DFT results

Crystal & Space group & Functional & Result \\
\hline
Y$_{2}$Pd$_{3}$PtIn$_{2}$ & P3m1 & DFT (r2SCAN) & G-modulus 35.6 GPa; elastic modulus 96.8 GPa; transverse contraction ratio 0.36; density 9.47 g cm⁻³; inverse volume compressibility 114 GPa; A^U 0.05 \\
ordered LaGe$_{0.5}$Si$_{0.5}$ & Pmc2$_{1}$ & DFT (r2SCAN) & volume 26.4 Å³ per atom \\
Tl$_{2}$Cu$_{3}$RhF$_{12}$ & C2/m & r²SCAN+U & theoretical min. direct gap 0.47 eV; theoretical band gap including spin-orbit coupling 0.37 eV \\
RbKPbS$_{2}$ & C2/m & r²SCAN+rVV10 & electron effective mass along b 0.22 mₑ; electron effective mass at 13° from [101] 3.1 mₑ; electron effective mass at 10° from [10$\bar{1}$] 5.3 mₑ \\
Pa2S5 & C2/c & DFT (r2SCAN) & valence-band hole effective mass at an angle of 6° to the reciprocal axis a* 0.19 mₑ; m$_{h}$ at 6° to [001] 0.58 mₑ; effective hole mass parallel to b 0.67 mₑ \\
EuCl$_{3}$·6H$_{2}$O & P2/c & r²SCAN+rVV10 shifted to the HSE06 gap & direct optical absorption onset E$_{onset}$ at 1 μm⁻¹ 3.09 eV; theoretical absorption onset relative to the band gap 0.04 eV; direct optical absorption onset E$_{onset}$ at 10 μm⁻¹ 3.19 eV; direct-transition absorption coefficient α(589 nm) 0.00 per μm; ideal solar cell efficiency for a 0.5 μm thick absorber with direct absorption only 3.5 % \\
Rb$_{5}$Tl$_{3}$O & Cmcm & DFT (r2SCAN) & energy separation between the two highest valence bands 0.00 eV \\
Heusler Ru$_{2}$NbGa & - & DFT (r2SCAN) & DOS at E$_{F}$ 0.043 per eV per atom \\
Sc3PdAl3Si2 & P-62m & DFT (r2SCAN) & mean interband ε″ (800–2500 nm) 22 \\
TiPt2Cu & Pmmn & DFT (r2SCAN) & DOS at E$_{F}$ 0.42 per eV per atom \\
WPd8 & I4/mmm & DFT (r2SCAN) & volume 14.9 Å³ per atom \\
Fe$_{2}$VAl & P4/mmm & DFT (r2SCAN) & ε$_{2}$ at 3 eV excluding the intraband (Drude) term 32; ε$_{2}$ at 5 eV excluding the intraband (Drude) term 9.7 \\